According to DD-RSH-CAM with spin-orbit coupling, cubic SrSiF₆ [F4̄3m] has a calculated lowest direct band-to-band transition energy minus band gap in DD-RSH-CAM of 0.00 eV.
At the DD-RSH-CAM level, orthorhombic BeSiO₃ [Ibam] shows a calculated lowest direct band-to-band transition energy minus band gap in DD-RSH-CAM of 0.18 eV.